DFT results

| compound | space group | case | functional | result |
|---|---|---|---|---|
| Ga1 Mn5 | Cmmm | -0.5% biaxial strain in the (001) plane | DFT-PBEsol | distance from gallium to the furthest atom in its first coordination sphere 2.937 Å; (001) out-of-plane strain 0.398 % |
| Sc2Ga4AlInO12 | C2 | +1% uniaxial strain along [100] | DFT-r2SCAN | distance from gallium to the furthest atom in its first coordination sphere 1.896 Å; avg. transverse strain εT -0.302 % |
| As1 Ga4 P1 Sb2 | Amm2 | at 0.5 GPa | DFT-HSE06 | distance from gallium to the furthest atom in its first coordination sphere 2.616 Å; relative volume change -0.888 % |
| Ga2 Ge1 O5 | Pnnm | - | DFT-r2SCAN | distance from gallium to the furthest atom in its first coordination sphere 2.131 Å |
| As1 Ga3 In2 P4 | Cm | -2% uniaxial strain along [100] | DFT-HSE06 | distance from gallium to the furthest atom in its first coordination sphere 2.440 Å; avg. transverse strain εT 0.462 % |
| Al4 Ga2 Lu1 P7 | Imm2 | - | DFT-r2SCAN | distance from gallium to the furthest atom in its first coordination sphere 2.380 Å |
| As3 Ga4 Sb1 | Cm | +1.5% uniaxial strain along [001] | DFT-r2SCAN | distance from gallium to the furthest atom in its first coordination sphere 2.613 Å; avg. transverse strain εT -0.301 % |
| Al1 Ga1 S2 Se1 | Cmc2_1 | - | HSE06+D3 | distance from gallium to the furthest atom in its first coordination sphere 2.369 Å |